At the r2SCAN+rVV10 level, Cs2RbPtO2 (Pnnm, no. 58) shows an electrons per atom (filled shells, Cs 5p) of 5.9, a band centre from the valence band top (filled shells, Cs 5p) of -9.76 eV, an electrons per atom (filled shells, Rb 4p) of 6.0, a band centre from the valence band top (filled shells, Rb 4p) of -12.42 eV, an electrons per atom (filled shells, Pt 5d) of 8.6 and a band centre from the valence band top (filled shells, Pt 5d) of -2.66 eV.
At the r²SCAN level, Pd5ZnSb (P4/mmm, no. 123) shows an electrons per atom (filled shells, Sb 5p) of 3.2 and a band centre from the Fermi level (filled shells, Sb 5p) of -4.00 eV.
According to r²SCAN, La2PtGa2 (C2/m, no. 12) has an electrons per atom (filled shells, La 5d) of 2.0, a band centre from the Fermi level (filled shells, La 5d) of -2.12 eV, an electrons per atom (filled shells, La 4f) of 0.2, a band centre from the Fermi level (filled shells, La 4f) of -1.52 eV, an electrons per atom (filled shells, Pt 5d) of 8.9 and a band centre from the Fermi level (filled shells, Pt 5d) of -3.38 eV.
At the r²SCAN level, Sc2MgH2 (I4/mmm) shows an electrons per atom (filled shells, Sc 3d) of 2.1, a band centre from the Fermi level (filled shells, Sc 3d) of -1.92 eV, an electrons per atom (filled shells, H 1s) of 1.3 and a band centre from the Fermi level (filled shells, H 1s) of -5.90 eV.